SnMgNa₂Se₄ (space group I4̄, #82)
functional: r²SCAN
E_form: -1.1 eV per atom

HfCu4ZnAl2 (space group P4/mmm)
functional: HSE06
remark: without LO-TO splitting
highest optical phonon frequency at Γ: 291 1/cm